Crystal, Symmetry, Theory, Absorption cross section per unit volume of a small sphere in water from 400 to 700 nm [μm²/μm³], Absorption cross section per unit volume of a small sphere in water from 700 to 1350 nm [μm²/μm³]
Sc6NiRh5, Immm, r²SCAN, 22, 6.3
SrMgAlSn₂, I4̄m2, r²SCAN, 9.9, 4.6
Sn3AsTeS, P21/m, r²SCAN+rVV10, 14, 5.6
PdBi, P6₃/mmc, r²SCAN, 19, 2.8
SrZrNbIr₂, I4̄m2, r²SCAN, 14, 7.6
SrPt₄Si₁₂, Im3̄, r²SCAN, 18, 5.1
ErAl, Pbcm, r²SCAN, 17, 4.6
Mg₄Ir₇Sb₆, Im3̄m, r²SCAN, 11, 4.3
fluorite-type ytterbium dihydride, -, r²SCAN, 15, 31
Hf3IrAl3Si2, P-62m, r²SCAN, 11, 4.9
Ca2Pt3Ge, R-3m, r²SCAN, 22, 4.8
Pt₂PdIn, P2₁/m, r²SCAN, 18, 4.4
CaRh4As2, P42/mnm, r²SCAN, 17, 4.0
LaPt₂Au₁₀, Fmmm, r²SCAN, 18, 4.9
V₆Mo₅Sn, Immm, r²SCAN, 9.6, 3.1
Ni₄AlAs₃, P6̄m2, r²SCAN, 19, 5.5